DFT results

Calculations on the (001) surface of Pt2Mo-type VNi2 (Immm) (7.5 Å film) with PBEsol yield a surface energy per unit area of 3.05 J/m².
With rev-vdW-DF2, we obtain for the (110) surface of α-SnS (Pnma) (7.6 Å film) (remark: doubtful: it includes the strain energy of another functional's geometry) a surface energy per unit area of 0.50 J/m².